{"formula": "olivine-type MgAl2S4", "xc": "r2SCAN, on the structure from HSEsol", "electronic permittivity in r2SCAN": 5.00}
{"formula": "NaCoS2", "sg": "R-3m, #166", "xc": "r2SCAN, on the structure from r2SCAN", "electronic permittivity in r2SCAN": 9.76}
{"formula": "Li3BN2", "sg": "C2/m, #12", "xc": "r2SCAN, on the structure from r2SCAN+rVV10", "electronic permittivity in r2SCAN": 3.63}
{"formula": "PtBrCl", "sg": "P-1", "xc": "r2SCAN, on the structure from r2SCAN+rVV10", "electronic permittivity in r2SCAN": 5.94}
{"formula": "KHgAu(CN)3", "sg": "C2/m, #12", "xc": "r2SCAN, on the structure from r2SCAN+rVV10", "electronic permittivity in r2SCAN": 3.38}
{"formula": "Na3AgS2", "sg": "Ibam, #72", "xc": "r2SCAN, on the structure from r2SCANh", "electronic permittivity in r2SCAN": 3.81}
{"formula": "ZnBe4S5", "sg": "P3m1, #156", "xc": "r2SCAN, on the structure from HSE06", "electronic permittivity in r2SCAN": 5.06}
{"formula": "BeCN2", "sg": "Cm, #8", "xc": "r2SCAN, on the structure from r2SCAN+rVV10", "electronic permittivity in r2SCAN": 3.52}
{"formula": "LuInN2", "sg": "R-3m", "xc": "r2SCAN, on the structure from HSEsol", "electronic permittivity in r2SCAN": 7.78}
{"formula": "CdAlGeN3", "sg": "Cc", "xc": "r2SCAN, on the structure from HSEsol", "electronic permittivity in r2SCAN": 5.26}